Calculated properties

Formula & Space group & Case & Functional & Remark & Surface energy per unit area [J/m²] & experiment \\
\hline
Ag2S & Cmcm & (010) surface, 3.5 Å film & DFT-PBE & doubtful: it includes the strain energy of another functional's geometry & 0.06 & - \\
TiNbSi$_{4}$ & #38 & (010) slab, t$_{film}$ = 3.5 Å & DFT (r2SCAN) & - & 2.12 & - \\
CrB & #63 & (001) slab, t$_{film}$ = 8.7 Å & DFT-PBEsol & - & 4.33 & - \\
NaLiCl$_{2}$ & #166 & (11$\bar{2}$0) slab, t$_{film}$ = 5.6 Å & PBE+D3(BJ) & doubtful: it includes the strain energy of another functional's geometry & 0.53 & - \\
WNi & P4/mmm & (110) surface, 11.3 Å film & PET-OMat-S (machine-learned potential) & - & 2.71 & - \\
AlFe$_{2}$Si & #225 & (110) slab, t$_{film}$ = 5.9 Å & DFT-PBEsol & doubtful & 2.50 & - \\
CoFe & #65 & (100) slab, t$_{film}$ = 7.0 Å & DFT (LDA) & doubtful: it includes the strain energy of another functional's geometry & 3.22 & - \\
Mg$_{5}$S$_{3}$Se$_{2}$ & #160 & (11$\bar{2}$0) slab, t$_{film}$ = 4.1 Å & rSCAN & doubtful: it includes the strain energy of another functional's geometry & 0.47 & - \\
GaAlO$_{3}$ & #161 & (11$\bar{2}$0) slab, t$_{film}$ = 7.3 Å & PBEsol+D3(BJ) & doubtful: it includes the strain energy of another functional's geometry & 2.31 & - \\
Mg & #225 & (311) slab, t$_{film}$ = 9.5 Å & r2SCAN+D4 & - & 0.80 & Mg (P63/mmc): mean surface energy = 0.79 J/m² \\
Zr$_{2}$OsCu & #123 & (110) slab, t$_{film}$ = 6.9 Å & PET-OMAD-S (machine-learned potential) & - & 1.72 & - \\
HfZr$_{2}$TiN$_{2}$ & #38 & (010) slab, t$_{film}$ = 15.2 Å & PET-OMAD-S (machine-learned potential) & - & 2.10 & - \\
Au$_{2}$AgSn & #187 & (11$\bar{2}$0) slab, t$_{film}$ = 8.3 Å & DFT (LDA) & - & 0.68 & - \\
CoPd & #12 & (100) slab, t$_{film}$ = 13.1 Å & DFT-PBE & - & 1.54 & - \\
Mg$_{3}$ZnS$_{4}$ & #123 & (110) slab, t$_{film}$ = 7.6 Å & DFT (LDA) & - & 0.55 & - \\
LiInO$_{2}$ & #141 & (100) slab, t$_{film}$ = 10.8 Å & DFT-PBEsol & - & 0.80 & - \\
NbVO5 & Cm & (010) surface, 3.7 Å film & DFT (LDA) & doubtful: it includes the strain energy of another functional's geometry & 0.72 & - \\
SrCaSbI & P4/mmm & (110) surface, 9.9 Å film & PET-MAD-S 1.6+D3(BJ) (machine-learned potential) & - & 0.38 & - \\
W$_{3}$Mo & #65 & (010) slab, t$_{film}$ = 4.5 Å & DFT (r2SCAN) & - & 3.24 & - \\
Ti$_{2}$Ni$_{2}$In & #136 & (100) slab, t$_{film}$ = 3.4 Å & PET-OMAD-S (machine-learned potential) & - & 2.02 & - \\
rock-salt KH & - & (110) slab, t$_{film}$ = 4.0 Å & DFT-PBEsol & - & 0.29 & - \\
cubic SrF$_{2}$ & - & (111) slab, t$_{film}$ = 13.3 Å & PW91 & - & 0.47 & surface energy = 0.43 J/m² (single crystal, (111) face, cleavage) \\
tetragonal perovskite SrHfO$_{3}$ & - & (100) slab, t$_{film}$ = 8.7 Å & MACE-MPA-0 (machine-learned potential) & - & 1.22 & - \\
SnSiO$_{4}$ & #65 & (010) slab, t$_{film}$ = 6.4 Å & WC & - & 1.09 & - \\